| Crystal | Symmetry | System | Method | Result | experimental value |
|---|---|---|---|---|---|
| VNbC | I-4m2 | - | PET-MAD-S 1.6 (machine-learned potential) | C44 83.24 GPa; Poisson's ratio (Voigt–Reuss–Hill average) 0.305; polycrystalline longitudinal sound velocity 6.636 km/s; transverse wave speed c_T in a polycrystalline solid 3.516 km/s; elastic Debye temperature θ_D 500.0 K | - |
| AlB2-type yttrium diboride | - | at a pressure of 12 GPa | PET-OMAD-S (machine-learned potential) | C44 183.9 GPa; Poisson's ratio (Voigt–Reuss–Hill average) 0.178; polycrystalline longitudinal sound velocity 8.589 km/s; transverse wave speed c_T in a polycrystalline solid 5.374 km/s; elastic Debye temperature θ_D 791.5 K | - |
| ordered In0.75Ga0.25N | #115 | - | PBEsol | C44 88.90 GPa; Poisson's ratio (Voigt–Reuss–Hill average) 0.315; estimated Vickers hardness (empirical correlation) 9.257 GPa; polycrystalline longitudinal sound velocity 5.788 km/s; transverse wave speed c_T in a polycrystalline solid 3.006 km/s; elastic Debye temperature θ_D 411.8 K | - |
| C1 N2 Ti2 V1 | #139 | - | PET-OMat-S (machine-learned potential) | C44 145.9 GPa; Poisson's ratio (Voigt–Reuss–Hill average) 0.235; polycrystalline longitudinal sound velocity 9.563 km/s; transverse wave speed c_T in a polycrystalline solid 5.629 km/s; elastic Debye temperature θ_D 877.4 K | - |
| ScPd3 | Pm-3m | on the lattice of YPd3 | PBEsol | C44 67.63 GPa; Poisson's ratio (Voigt–Reuss–Hill average) 0.293; polycrystalline longitudinal sound velocity 4.419 km/s; transverse wave speed c_T in a polycrystalline solid 2.389 km/s; elastic Debye temperature θ_D 310.6 K | - |
| In3AlP4 | P3m1 | - | PET-OMAD-S (machine-learned potential) | C44 27.32 GPa; Poisson's ratio (Voigt–Reuss–Hill average) 0.299; estimated Vickers hardness (empirical correlation) 4.830 GPa; polycrystalline longitudinal sound velocity 5.117 km/s; transverse wave speed c_T in a polycrystalline solid 2.738 km/s; elastic Debye temperature θ_D 315.2 K | - |
| Ag1 Ni2 Sn1 | #225 | - | vdW-DF-cx | C44 86.56 GPa; Poisson's ratio (Voigt–Reuss–Hill average) 0.388 | - |
| defect chalcopyrite zinc aluminum telluride | - | - | PET-OMAD-S (machine-learned potential) | C44 27.84 GPa; Poisson's ratio (Voigt–Reuss–Hill average) 0.241; polycrystalline longitudinal sound velocity 3.449 km/s; transverse wave speed c_T in a polycrystalline solid 2.014 km/s; elastic Debye temperature θ_D 214.4 K | - |
| YAg2Al | Fm-3m | - | PBEsol | C44 25.95 GPa; Poisson's ratio (Voigt–Reuss–Hill average) 0.398; polycrystalline longitudinal sound velocity 4.131 km/s; transverse wave speed c_T in a polycrystalline solid 1.700 km/s; elastic Debye temperature θ_D 214.3 K | - |
| HfTa2C3 | I4/mmm | - | SevenNet-l3i5 (machine-learned potential) | C44 130.2 GPa; Poisson's ratio (Voigt–Reuss–Hill average) 0.260; polycrystalline longitudinal sound velocity 6.072 km/s; transverse wave speed c_T in a polycrystalline solid 3.457 km/s; elastic Debye temperature θ_D 504.4 K | - |
| wurtzite indium arsenide | #186 | - | PET-OMAD-S (machine-learned potential) | C44 21.40 GPa; Poisson's ratio (Voigt–Reuss–Hill average) 0.299; estimated Vickers hardness (empirical correlation) 3.671 GPa; polycrystalline longitudinal sound velocity 3.901 km/s; transverse wave speed c_T in a polycrystalline solid 2.089 km/s; elastic Debye temperature θ_D 228.0 K | InAs (F-43m): Poisson's ratio 0.3, longitudinal speed of sound 4.35 km/s, transverse speed of sound 2.35 km/s; InAs (sphalerite, F-43m): Vickers hardness 3.3 GPa; InAs (zinc blende, F-43m): Debye temperature 247 K |
| Ba1 Li5 | #191 | - | MACE-MPA-0 (machine-learned potential) | C44 8.46 GPa; Poisson's ratio (Voigt–Reuss–Hill average) 0.248; polycrystalline longitudinal sound velocity 3.550 km/s; transverse wave speed c_T in a polycrystalline solid 2.054 km/s; elastic Debye temperature θ_D 221.8 K | - |